DFT results

crystal; functional; remark; thermochemical threshold energy at 0 K [eV]
gas-phase dissociative electron attachment e⁻ + SiCl4(NHMe2) → SiCl3(NHMe2) + Cl⁻; r2SCAN-D4//ωB97X-D3(BJ); not checked against measurements; 0.49
the gas-phase dissociative ionization e⁻ + ZnMe(CF3) → Zn(CF3) + CH3⁺ + 2 e⁻; CCSD(T)//ωB97X-D3(BJ); not checked against measurements; 13.07
ionizing electron–ScCl3(NH3) collision in the gas phase that yields the ScCl3 cation, a neutral NH3 fragment and 2 free electrons; B2GP-PLYP-D3(BJ)//ωB97X-D3(BJ); not checked against measurements; 12.57
the gas-phase ion-pair formation e⁻ + SnMe3(NH2) → SnMe3⁺ + NH2⁻ + e⁻; r2SCAN-D4//ωB97X-D3(BJ); not checked against measurements; 8.94
the gas-phase dissociative electron attachment e⁻ + WCl2Br2 → WCl2Br⁻ + Br; ωB97M-V//ωB97X-D3(BJ); not checked against measurements; 1.17
the gas-phase ion-pair formation e⁻ + In(SiH3)3 → In(SiH3)2⁺ + SiH3⁻ + e⁻; ωB97M-V//ωB97X-D3(BJ); not checked against measurements; 7.21
ionizing collision of an electron with a free IrF(CO)3 molecule producing Ir(CO)3 + F⁺ + 2e; r2SCAN-D4//ωB97X-D3(BJ); not checked against measurements; 22.19
ionizing collision of an electron with a free AlF3(C2H4) molecule producing AlF2(C2H4) + F⁺ + 2e; r2SCAN-D4//ωB97X-D3(BJ); not checked against measurements; 23.58